Computed values

BaHf₂O₆Pb [P4/mmm, No. 123], at 7.5 GPa
functional: HSE06@PBE
calculated smallest valence-to-conduction band gap at the same k-point: 5.127 eV

Fe₃MnNi₁₂ [P4/mmm, No. 123]
functional: SevenNet-0 (machine-learned potential)
bulk elastic modulus: 176 GPa

AsBaCu₂P [P4mm, No. 99]
functional: DFT (PBEsol)
formation energy from the elements: -0.35 eV atom⁻¹

HfO₆Pb₂Sn [P4mm, No. 99], -1% biaxial strain parallel to (001)
functional: DFT (PBEsol)
strain perpendicular to the (001) plane: 0.876 %

CaCrNbO₆Pb [F-43m, No. 216], same cell size and shape as SrPbCrNbO₆
functional: PBE+U
magnetic moment per atom: 0.30 Bohr magnetons per atom

ordered Mg₀.₂Cd₀.₈O [Cm, No. 8], +1% [010] uniaxial strain
functional: DFT (PBEsol)
cell volume per atom: 15.2 Å^3/atom

AlN₄Sc₂Y [I4/mmm, No. 139], -2.4% [001] uniaxial strain
functional: PET-MAD-S 1.6 (machine-learned potential)
total energy per atom referenced to zero strain: 9.129 meV per atom
uniaxial stress (+ tensile, − compressive): -10.82 GPa

ordered Hg₀.₇₅Zn₀.₂₅S₀.₅Se₀.₅ [Cm, No. 8]
functional: Stillinger-Weber (force field)
G_H: 23.62 GPa
aggregate Young's modulus Y (VRH): 63.05 GPa
Voigt-Reuss-Hill Poisson ratio ν_VRH: 0.335
aggregate compressional wave velocity V_P: 3.605 km/s
transverse wave speed c_T in a polycrystalline solid: 1.797 km/s
Debye temperature from elastic constants: 204.7 K

Al₂InP₃ [P3m1, No. 156]
functional: DFT (PBEsol)
calculated smallest valence-to-conduction band gap at the same k-point: 1.845 eV

FeO₆SbTi [P4₂nm, No. 102]
functional: PBE+U
maximum local spin moment: 4.330 Bohr magnetons

RuZrCrN3 [I4mm], on the lattice of HfZrCrN3
functional: DFT (PBE)
remark: doubtful: differences from other cells or methods may come from unequal k-meshes, smearings or other settings
maximum local spin moment: 2.298 Bohr magnetons

GaIn₂O₆Sc [R3, No. 146], under biaxial strain of +3% in the (10-10) plane, other dimensions fixed
functional: DFT (PBEsol)
calculated smallest valence-to-conduction band gap at the same k-point: 2.123 eV